First-principles data

Compound & Symmetry & Functional & Result \\
\hline
BaNi2GaSi & I4mm & LDA & volume 18.2 Å^3/atom \\
In$_{3}$NPAs & P3m1 & LDA & electronic DOS in a window of about ±0.2 eV centered on the Fermi energy 0.114 states/eV per atom \\